Computed values

Calculations on PdSnSeS2 (No. 12) with optB88-vdW yield an electron effective mass m* of 0.35 mₑ.
Calculations on delafossite RhPdO2 (-1% uniaxial strain along [11-20]) with HSE06 yield a DOS near E_F (about ±0.2 eV) of 0.089 states/eV per atom, a strain energy E_s of 0.766 meV/atom and a uniaxial stress (tension positive) of -2.068 GPa.
With r2SCAN, we obtain for GaBiSSe3 (No. 1) a formation enthalpy of -0.41 eV/atom.
With rev-vdW-DF2, we obtain for La2Y2TeSe3At4 (No. 8) a hole conductivity effective mass (directional harmonic mean) of 0.535 mₑ and a ΔE_mix vs. Cm La4TeSe3At4 and Cm Y4TeSe3At4 of 11.76 meV/atom.
With r2SCAN, we obtain for Mg4Al3GaAs4O4 (No. 1) a mean atomic volume of 16.7 Å³/atom.
Calculations on TiPd2In (No. 123) with HISS yield a calculated VBM–CBM gap of 0.00 eV.
Calculations on NbNi (No. 123) (on the lattice of NbPt) with AM05+SOC yield a DOS near E_F (about ±0.2 eV) of 1.044 states/eV per atom and a maximum site-projected spin moment of 0.001 Bohr magnetons.
With OFR2, we obtain for MgLaCuP2 (P3m1) (-0.8% biaxial strain in the (11-20) plane) a strain energy E_s of 1.402 meV/atom and an average in-plane normal stress (+ tensile, − compressive) of -1.328 GPa.
Calculations on HgZnSSe (No. 160) (-1.5% biaxial strain in the (0001) plane) with PET-OMAD-S (machine-learned potential) yield a lowest zone-centre optic mode frequency (negative when imaginary) of 21.78 cm⁻¹.
Calculations on Rb3SbF6 (No. 146) with PET-MAD-S 1.6 (machine-learned potential) yield a formation enthalpy of -2.82 eV/atom.
With PBEsol, we obtain for KLiTl2O2 (No. 8) a lowest zone-centre optic mode frequency (negative when imaginary) of 51.19 cm⁻¹, an orientationally averaged electronic relative permittivity ε_r,∞ of 5.074 and an orientationally averaged refractive index in the long-wavelength limit of 2.252.
With PBEsol, we obtain for CaLiZrIn (No. 216) a calculated VBM–CBM gap of 0.00 eV.
Calculations on Ca2SrO3 (No. 164) with HSE06+BSE yield a RI at 589 nm (incl. excitons) of 1.983.
Calculations on CsRbKP (No. 216) with PBEsol+D3 yield an electron effective mass m* of 0.17 mₑ.
With MACE-MPA-0 (machine-learned potential), we obtain for NiSi2 (Fm-3m) (+2.25% shear strain between [110] and [001]) a lowest zone-centre optic mode frequency (negative when imaginary) of 256.9 cm⁻¹.
With HSEsol, we obtain for K2VI3F (No. 71) a mean atomic volume of 31.0 Å³/atom.
With r2SCAN, we obtain for TiZr2MoN4 (No. 156) a calculated VBM–CBM gap of 0.00 eV.
With vdW-DF2, we obtain for Au5InF8 (I-4m2) a formation enthalpy of -1.29 eV/atom.
Calculations on Cd4MnSeTe4 (No. 160) with PET-OMat-S (machine-learned potential) (remark: not the ground state) yield a formation enthalpy of -0.42 eV/atom.
Calculations on Cu3CdZn2S6 (No. 156) with PBEsol yield a compression modulus of 81 GPa.
With SevenNet-l3i5 (machine-learned potential), we obtain for Bi2Sn3Sb6 (No. 160) (remark: without LO-TO splitting) a highest-frequency Γ mode without LO–TO splitting of 132 cm⁻¹.
Calculations on Hf4ZrCu (P4/mmm) with PBEsol yield a ρ_0λ within the basal plane of 9.299 10⁻¹⁶ Ω m², a ρ_0λ along c of 23.77 10⁻¹⁶ Ω m², a Voigt-Reuss-Hill Poisson ratio ν_VRH of 0.314, a longitudinal acoustic velocity (polycrystalline average) of 3.840 km/s, a polycrystalline transverse sound velocity of 2.001 km/s and a Debye temperature (elastic) of 245.8 K.
With r2SCAN, we obtain for NiGa2Al6 (P-62m) a lowest zone-centre optic mode frequency (negative when imaginary) of 96.14 cm⁻¹.
With optPBE-vdW, we obtain for HfLi (No. 129) a mean atomic volume of 21.1 Å³/atom.